PBE gives alpha-Ga4GeO8 (space group C2/m, No. 12) (at 12 GPa) a largest Ga–ligand distance in the first coordination shell of 2.068 Å and a ΔV/V of -8.171 %.

r²SCAN+rVV10 gives ordered PbS0.5Se0.5 (space group P4/nmm, No. 129) a calculated density of 7.899 g cm⁻³, a mean nearest-neighbour distance of 2.977 Å, an a-axis length of 4.271 Å, a unit-cell parameter c of 12.11 Å and an average distance from the Pb site to its 3 nearest neighbors of 3.003 Å.